DFT results

Calculations on YSc4N5 [R-3m] (-0.5% uniaxial deformation along [0001]) with PBEsol yield an energy relative to the unstrained structure of 0.381 meV/atom and a uniaxial normal stress (compression negative) of -1.889 GPa.